Compound	Space group	Functional	Formation energy [eV/atom]
SnV4O12	C2	r2SCAN+rVV10	-2.35
orthorhombic Ba1 Nb4 O13 Ti1	Cmcm	r2SCANh	-3.07
orthorhombic Al2 Si2 Sr3	Immm	GGA-PBEsol	-0.42
tetragonal As2 In1 Pd7	I4/mmm	r2SCAN+rVV10	-0.46
Cu2TiTe3	C2/m	r²SCAN	-0.49
orthorhombic Cd4 Ge2 O10	Imm2	r²SCAN	-1.21
orthorhombic B1 Mo1 W1	Fmmm	r²SCAN	-0.31
SiTeS	P21/c	r2SCAN+D4	-0.41
rhombohedral F6 Mg1 Mo1	R-3	r2SCAN+U	-3.17
orthorhombic Cu4 Ge2 Sn2 Tb3	Immm	r²SCAN	-0.66
orthorhombic Al1 Ca2 Ge1	Amm2	r²SCAN	-0.57
monoclinic Cu5 Mn1	C2/m	r²SCAN	0.00